Simulation summary

[r2SCAN meta-GGA] Ru3PtAl4 in #47: number of 4d electrons per ruthenium atom in filled states = 7.7, band center ε_4d − E_F of occupied Ru states = -2.07 eV, number of 5d electrons per platinum atom in filled states = 9.0, band center ε_5d − E_F of occupied Pt states = -4.12 eV, number of 3p electrons per aluminum atom in filled states = 2.0, band center ε_3p − E_F of occupied Al states = -3.99 eV
[r2SCAN+rVV10] Rb2Na2PaSe4 in #12: number of 4p electrons per rubidium atom in filled states = 6.0, band center ε_4p − E_VBM of occupied Rb states = -11.94 eV, number of 6d electrons per protactinium atom in filled states = 2.4, number of 5f electrons per protactinium atom in filled states = 1.8, band center ε_5f − E_VBM of occupied Pa states = -0.91 eV, number of 4p electrons per selenium atom in filled states = 4.9
[r2SCAN+rVV10] La6SbP2Te3 in #12: number of 5d electrons per lanthanum atom in filled states = 2.1, number of 4f electrons per lanthanum atom in filled states = 0.2, band center ε_4f − E_F of occupied La states = -2.21 eV, number of 5s electrons per antimony atom in filled states = 1.4, band center ε_5s − E_F of occupied Sb states = -9.18 eV, number of 5p electrons per antimony atom in filled states = 3.7
[r2SCAN meta-GGA] MnRhIrAl in F-43m: number of 3p electrons per aluminum atom in filled states = 2.3, band center ε_3p − E_F of occupied Al states = -4.19 eV
[r2SCAN+U] CrTiV2O6 in #146: number of 3d electrons per chromium atom in filled states = 4.1, band center ε_3d − E_VBM of occupied Cr states = -3.66 eV, number of 3d electrons per titanium atom in filled states = 2.0, band center ε_3d − E_VBM of occupied Ti states = -5.37 eV, number of 3d electrons per vanadium atom in filled states = 3.2, band center ε_3d − E_VBM of occupied V states = -2.11 eV
[r2SCAN+rVV10] C6H22BiCl6N3O in #2: number of 2p electrons per nitrogen atom in filled states = 3.8, band center ε_2p − E_VBM of occupied N states = -7.57 eV, number of 1s electrons per hydrogen atom in filled states = 0.6, band center ε_1s − E_VBM of occupied H states = -5.86 eV, number of 6s electrons per bismuth atom in filled states = 2.0, band center ε_6s − E_VBM of occupied Bi states = -8.70 eV
[r2SCAN+rVV10] C8H4ClNO2Te in P21/c: number of 2p electrons per carbon atom in filled states = 2.7, band center ε_2p − E_VBM of occupied C states = -5.56 eV, number of 1s electrons per hydrogen atom in filled states = 0.7, band center ε_1s − E_VBM of occupied H states = -6.81 eV, number of 2p electrons per oxygen atom in filled states = 4.2, band center ε_2p − E_VBM of occupied O states = -5.73 eV
[r2SCAN meta-GGA] RhAuAl2 in #8: number of 4d electrons per rhodium atom in filled states = 8.5, band center ε_4d − E_F of occupied Rh states = -2.83 eV, number of 5d electrons per gold atom in filled states = 9.5, band center ε_5d − E_F of occupied Au states = -6.11 eV, number of 3p electrons per aluminum atom in filled states = 2.2, band center ε_3p − E_F of occupied Al states = -4.53 eV
[r2SCAN meta-GGA] AcRuPN in #129: number of 6d electrons per actinium atom in filled states = 1.7, band center ε_6d − E_F of occupied Ac states = -3.60 eV, number of 5f electrons per actinium atom in filled states = 0.4, band center ε_5f − E_F of occupied Ac states = -3.87 eV, number of 4d electrons per ruthenium atom in filled states = 7.4, band center ε_4d − E_F of occupied Ru states = -3.09 eV
[r2SCAN+rVV10] Ba8RhAu2 in C2/m: number of 5p electrons per barium atom in filled states = 6.0, band center ε_5p − E_F of occupied Ba states = -14.47 eV, number of 4d electrons per rhodium atom in filled states = 9.1, band center ε_4d − E_F of occupied Rh states = -1.83 eV, number of 5d electrons per gold atom in filled states = 9.8, band center ε_5d − E_F of occupied Au states = -5.09 eV
[r2SCAN+rVV10] RbBiZnS3 in #11: number of 4p electrons per rubidium atom in filled states = 6.0, band center ε_4p − E_VBM of occupied Rb states = -10.18 eV, number of 6s electrons per bismuth atom in filled states = 2.0, band center ε_6s − E_VBM of occupied Bi states = -9.55 eV, number of 6p electrons per bismuth atom in filled states = 2.2, number of 3d electrons per zinc atom in filled states = 10
[r2SCAN+rVV10] GdNpSe4 in #44: number of 5d electrons per gadolinium atom in filled states = 1.9, number of 4f electrons per gadolinium atom in filled states = 7.1, band center ε_4f − E_F of occupied Gd states = -5.03 eV, number of 6d electrons per neptunium atom in filled states = 2.2, number of 5f electrons per neptunium atom in filled states = 4.0, band center ε_5f − E_F of occupied Np states = -0.83 eV
[r2SCAN meta-GGA] Cu2AsSeS2 in #36: number of 3d electrons per copper atom in filled states = 9.7, band center ε_3d − E_F of occupied Cu states = -2.29 eV, number of 4s electrons per arsenic atom in filled states = 1.8, band center ε_4s − E_F of occupied As states = -10.91 eV, number of 4p electrons per arsenic atom in filled states = 2.8, number of 4p electrons per selenium atom in filled states = 4.5
[r2SCAN meta-GGA] Y2Rh2Sn in #15: number of 4d electrons per yttrium atom in filled states = 1.9, band center ε_4d − E_F of occupied Y states = -2.37 eV, number of 4d electrons per rhodium atom in filled states = 8.4, band center ε_4d − E_F of occupied Rh states = -2.47 eV, number of 5s electrons per tin atom in filled states = 1.3, band center ε_5s − E_F of occupied Sn states = -8.18 eV
[r2SCAN meta-GGA] Sc2Rh3Ge5 in #36: number of 3d electrons per scandium atom in filled states = 1.9, band center ε_3d − E_F of occupied Sc states = -2.19 eV, number of 4d electrons per rhodium atom in filled states = 8.4, band center ε_4d − E_F of occupied Rh states = -3.02 eV, number of 4s electrons per germanium atom in filled states = 1.4, band center ε_4s − E_F of occupied Ge states = -9.02 eV
[r2SCAN meta-GGA] La3RuSn in P-1: number of 5d electrons per lanthanum atom in filled states = 2.2, band center ε_5d − E_F of occupied La states = -1.82 eV, number of 4f electrons per lanthanum atom in filled states = 0.2, band center ε_4f − E_F of occupied La states = -1.66 eV, number of 4d electrons per ruthenium atom in filled states = 7.3, band center ε_4d − E_F of occupied Ru states = -2.34 eV
[r2SCAN meta-GGA] Ca3Mg2Cu4 in #12: number of 3d electrons per copper atom in filled states = 9.9, band center ε_3d − E_F of occupied Cu states = -3.04 eV
[r2SCAN meta-GGA] Y2CoGe2 in #12: number of 4p electrons per germanium atom in filled states = 3.1, band center ε_4p − E_F of occupied Ge states = -2.79 eV
[r2SCAN meta-GGA] La4ZnAl3 in #123: number of 5d electrons per lanthanum atom in filled states = 2.4, band center ε_5d − E_F of occupied La states = -1.73 eV, number of 4f electrons per lanthanum atom in filled states = 0.2, band center ε_4f − E_F of occupied La states = -0.89 eV, number of 3d electrons per zinc atom in filled states = 9.9, band center ε_3d − E_F of occupied Zn states = -7.15 eV
[r2SCAN meta-GGA] Sc2FeRh in #123: number of 3d electrons per scandium atom in filled states = 1.9, band center ε_3d − E_F of occupied Sc states = -2.01 eV, number of 3d electrons per iron atom in filled states = 6.8, band center ε_3d − E_F of occupied Fe states = -2.33 eV, number of 4d electrons per rhodium atom in filled states = 8.4, band center ε_4d − E_F of occupied Rh states = -2.77 eV
[r2SCAN+U] Ni2InTaO6 in R3: number of 3d electrons per nickel atom in filled states = 8.2, band center ε_3d − E_VBM of occupied Ni states = -2.52 eV, number of 5s electrons per indium atom in filled states = 0.5, band center ε_5s − E_VBM of occupied In states = -5.51 eV, number of 5p electrons per indium atom in filled states = 0.7, band center ε_5p − E_VBM of occupied In states = -4.16 eV
[r2SCAN+rVV10] C20H34N4O4S2 in P-1: number of 2p electrons per carbon atom in filled states = 2.8, band center ε_2p − E_VBM of occupied C states = -5.31 eV, number of 1s electrons per hydrogen atom in filled states = 0.7, band center ε_1s − E_VBM of occupied H states = -5.76 eV, number of 2p electrons per oxygen atom in filled states = 4.7, band center ε_2p − E_VBM of occupied O states = -4.62 eV
[r2SCAN+rVV10] C16H16CdN6O8 in #2: number of 2p electrons per nitrogen atom in filled states = 2.9, band center ε_2p − E_VBM of occupied N states = -5.40 eV, number of 1s electrons per hydrogen atom in filled states = 0.7, band center ε_1s − E_VBM of occupied H states = -5.55 eV
[r2SCAN meta-GGA] Y8NSe4S3 in R-3m: number of 4d electrons per yttrium atom in filled states = 1.9, band center ε_4d − E_F of occupied Y states = -3.41 eV, number of 2p electrons per nitrogen atom in filled states = 4.1, band center ε_2p − E_F of occupied N states = -4.14 eV, number of 4p electrons per selenium atom in filled states = 4.7, band center ε_4p − E_F of occupied Se states = -4.74 eV